Calculated properties

The As–O complex, with As substituting for Si and O sitting off-center in the Ni vacancy, in nickel monosilicide (NiSi) (Pnma) (MnP type structure, 96-site supercell, 4.59 Å apart, on lattice sites 3.48 Å apart, sharing no host neighbours, O beside 3 Si) was studied in r2SCAN meta-GGA, where its change in relaxation volume upon pair formation equals -0.1 Å³, its maximum host-atom displacement equals 0.31 Å, its partial charge on arsenic from Bader analysis equals -0.12 e, its nearest As–Ni separation equals 2.30 Å, its off-center displacement of As equals 0.04 Å and its partial charge on oxygen from Bader analysis equals -1.74 e.
Within r2SCAN meta-GGA, the Zr-S complex formed by replacing two Cu atoms with one Zr and one S in copper (Cu) (Fm-3m) (108-site supercell, 3.15 Å apart, on lattice sites 3.57 Å apart, sharing 4 host neighbours) is found to have a change in relaxation volume upon pair formation of 1.6 Å³, a maximum host-atom displacement of 0.16 Å, a partial charge on zirconium from Bader analysis of 1.50 e, a nearest Zr–Cu separation of 2.63 Å, an off-center displacement of Zr of 0.02 Å and a partial charge on sulfur from Bader analysis of -0.76 e.
The defect pair of interstitial oxygen and off-center chlorine substituting for aluminum in copper dialuminide (CuAl2) (I4/mcm) (θ phase structure, 96-site supercell, 2.93 Å apart, sharing 2 host neighbours, Cl beside 3 Al and 2 Cu, O beside 4 Al) was studied in r2SCAN meta-GGA, where its change in relaxation volume upon pair formation equals -4.0 Å³, its maximum host-atom displacement equals 0.32 Å, its partial charge on chlorine from Bader analysis equals -1.01 e, its nearest Cl–Al separation equals 2.41 Å, its off-center displacement of Cl equals 1.09 Å and its partial charge on oxygen from Bader analysis equals -1.80 e.
Within r2SCAN meta-GGA, the substitutional-interstitial Cu-N pair (Cu on the Mo site) in molybdenum (Mo) (Im-3m) (108-site supercell, 1.92 Å apart, sharing 4 host neighbours, N beside 5 Mo) is found to have a change in relaxation volume upon pair formation of -2.2 Å³, a maximum host-atom displacement of 0.30 Å, a partial charge on copper from Bader analysis of -0.20 e, a nearest Cu–Mo separation of 2.58 Å, an off-center displacement of Cu of 0.44 Å and a partial charge on nitrogen from Bader analysis of -1.45 e.
Within r2SCAN meta-GGA, the Ti-S pair (Ti on Ru's site and S on Ru's site) in Ru (P63/mmc) (96-site supercell, 2.67 Å apart, on lattice sites 2.65 Å apart, sharing 2 host neighbours) is found to have a change in relaxation volume upon pair formation of 0.1 Å³, a maximum host-atom displacement of 0.07 Å, a partial charge on titanium from Bader analysis of 1.43 e, a nearest Ti–Ru separation of 2.66 Å, an off-center displacement of Ti of 0.06 Å and a partial charge on sulfur from Bader analysis of -0.61 e.